Task: estimate the HSE06 result for NbRuSi2 (P4/nmm) (remark: without LO-TO splitting).
Answer: highest optical phonon frequency at Γ 396 cm-1